DFT results

Compound, Space group, Functional, Remark, Result, experiment
MnAu, "P4/mmm, #123", DFT-r2SCAN, -, largest atomic moment 4.20 μB; magnetisation 0.00 T; size of the spin polarisation at Fermi level 0.0 %; lead of parallel spins over the best other order -115 meV per magnetic atom, "ordered moment = 4.6 μB (CsCl type, tetragonally distorted at room temperature, for Mn, extrapolated to 0 K)"
Ba5CdGe3, P63/mcm, DFT-r2SCAN, -, formation energy -0.45 eV/atom, -
MgMn4CoNi4, "R-3m, #166", DFT-r2SCAN, -, largest atomic moment 3.62 μB; magnetisation 1.78 T; size of the spin polarisation at Fermi level 100 %; lead of parallel spins over the best other order 66 meV per magnetic atom, -
SrHfTeO6, "P312, #149", DFT-r2SCAN, -, formation energy -2.56 eV/atom, -
monoclinic lanthanum cobalt manganite, -, r²SCAN+U, -, density 6.84 g/cm³; energy above competing phases -37 meV/atom, -
LiNbIrSn, F-43m, DFT-r2SCAN, -, magnetic moment 0.25 μB/atom, -
strontium tetraborate, "Pmn21, #31", DFT-r2SCAN, -, density 4.01 g/cm³; energy above competing phases -24 meV/atom; cohesive energy 6.69 eV/atom, density = 4 g/cm³
BaCrAsF, "P4/nmm, #129", DFT-r2SCAN, -, largest atomic moment 3.23 μB; magnetisation 0.00 T; size of the spin polarisation at Fermi level 0.0 %; lead of parallel spins over the best other order -50 meV per magnetic atom, -
SrPb2Cl6, "P3, #143", r²SCAN+rVV10, -, magnetic moment 0.00 μB/atom, -
RbCuCl2, C2/c, r²SCAN+rVV10, -, theoretical band gap 2.36 eV, -
KLuW2O8, C2/c, DFT-r2SCAN, -, magnetic moment 0.00 μB/atom, -
Al(OH)F2, I4122, DFT-PBE, -, volume 12.2 Å³/atom, -
Sr3La2Pb3, P63/mcm, DFT-r2SCAN, -, formation energy -0.73 eV/atom, -
Tl5Be3F11, P3m1, r²SCAN+rVV10, -, formation energy -2.69 eV/atom, -
Ba3Au4Se4F2, "Fmmm, #69", r²SCAN+rVV10, -, volume 24.4 Å³/atom, -
Zr3Si2B4, "Cmmm, #65", DFT-PBE, -, formation energy -0.63 eV/atom, -
KTa(PO4)2, "R-3, #148", DFT-r2SCAN, -, density 3.84 g/cm³; energy above competing phases 8 meV/atom; cohesive energy 5.85 eV/atom, -
Sm2Sb2AsTe, "P4mm, #99", DFT-r2SCAN, -, formation energy -1.09 eV/atom, -
LaNbN2I2, "I4mm, #107", r²SCAN+rVV10, -, volume 25.5 Å³/atom, -
Fr2Ac3SbPo4, "R-3m, #166", r²SCAN+rVV10, -, volume 46.8 Å³/atom, -
Hf3Zr2SnSb3, "Cmcm, #63", DFT-r2SCAN, -, volume 21.7 Å³/atom, -
antiperovskite Ba3SnO, Pm-3m, DFT-PBE, -, formation energy -1.43 eV/atom, -
Ca2YSbO6, R-3, DFT-HSE06, -, theoretical band gap 5.85 eV, -
PtCu2Te, "I-4, #82", DFT-r2SCAN, -, density 10.92 g/cm³; energy above competing phases 273 meV/atom; cohesive energy 3.90 eV/atom; states at Fermi level 0.35 per eV per atom, -
cubic dicalcium stannide, -, PBE0, -, band gap by PBE0 1.66 eV, "Ca2Sn (Pnma): band gap = 0.9 eV (298 K, from conductivity slope or optical absorption edge, not stated which)"
Ta3Os4SiB2, "P4/mbm, #127", DFT-PBE, -, volume 13.4 Å³/atom, -
thulium(III) hydroxide, "Pc, #7", DFT-HSE06, 4f levels left out, theoretical least direct gap 6.53 eV, -
C15 ScIr2, -, DFT-PBE, -, density 14.06 g/cm³; energy above competing phases -5 meV/atom; cohesive energy 7.01 eV/atom; states at Fermi level 0.66 per eV per atom, -
Mn(NH3)2I2, Pbam, r²SCAN+rVV10, -, largest atomic moment 4.12 μB; magnetisation 0.00 T; lead of parallel spins over the best other order -12 meV per magnetic atom, -
Ti2Ge3O10, "P1, #1", DFT-r2SCAN, -, formation energy -2.39 eV/atom, -
BaY2CuO5, Pnma, DFT-r2SCAN, -, spin polarisation of a current along its best direction 0.0 %; largest altermagnetic splitting 0.00 eV; mean altermagnetic splitting 0.000 eV; lead of the best altermagnetic order over the best other -2.9 meV per magnetic atom, -
TaNbReB, "Amm2, #38", DFT-r2SCAN, -, density 14.14 g/cm³; energy above competing phases 37 meV/atom; cohesive energy 7.67 eV/atom; states at Fermi level 0.24 per eV per atom, -